First-principles data

chalcopyrite CuBSe2 [I-42d], Bi substituting for Cu, 1 in 10 by DFT-HSE06 => computed maximum gap around the Fermi energy 1.292 eV, computed energy gap between occupied and unoccupied states 0.697 eV
ZrRu3C [Pm-3m], point defect Ti_Zr, on 1 of 8 sublattice sites by DFT-HSE06 => substitution energy 0.76 eV